First-principles data

mBEEF gives the Sb(Mn) defect in In2MnZnF6 (space group #225) (1-in-4 replacement) (remark: doubtful: the moment doesn't fit the electron count, so bands are partly filled on this k-mesh) a net μ_spin per cell of 14.45 μB and a highest spin moment of any atom of 4.633 μB. MACE-MPA-0 (machine-learned potential) predicts that NiSnSb(0001) surface (space group #166) (film 14.1 angstroms in thickness) has a surface formation energy of 0.35 J/m2. r²SCAN gives the (010) surface of KCl2 (space group C2/m) (6.5 Å film) an ionisation energy of 5.79 eV. GGA-PBEsol gives the Si(As) defect (6-fold site) in a sheet of As2Se3 (6.25% Si doping) (remark: doubtful) a net μ_spin per cell of 0.494 μB and a highest spin moment of any atom of 0.062 μB. vdW-DF3-opt2 gives YGa3(0001) surface (space group #166) (film 9.2 angstroms in thickness) a N(E) within ~0.2 eV of EF of 0.723 states/eV per atom. HSE gives Pb2Cd2SnSe5(11-20) surface (space group #166) (film 4.2 angstroms in thickness) an E_vac − E_CBM of 3.26 eV. r²SCAN predicts that Gd substituting for V in V (space group Im-3m) (1 in 32) (remark: doubtful: the cells may be in different spin or electronic states, so their differences needn't come from the stated change) has a N(E) within ~0.4 eV of EF of 1.243 states/eV per atom. GGA-PBEsol gives BaAg2HfSe4(001) surface (space group #23) (film 4.2 angstroms in thickness) an ionisation energy of 5.74 eV. HSE gives HgZnS2(010) surface (space group #33) (film 7.9 angstroms in thickness) a surface formation energy of 0.27 J/m2. BEEF-vdW gives Ba2Cu6P3(10-10) surface (space group #189) (film 20.0 angstroms in thickness) (remark: doubtful: the cells may differ in a second way, such as a distortion that only some of them made, so their differences needn't come from the stated change) a N(E) within ~0.2 eV of EF of 0.216 states/eV per atom. HSE gives a neutral Te vacancy (site 1 of 3) in In8Te3Se2S3 (space group Cm) (48-atom cell, from the pure elements) (remark: doubtful: it includes the strain energy of another functional's geometry) a formation energy of 0.24 eV. SCAN+rVV10 gives the Li(i)× defect in PtInF6 (space group #2) (32-atom supercell) a N(E) within ~0.4 eV of EF of 0.323 states/eV per atom.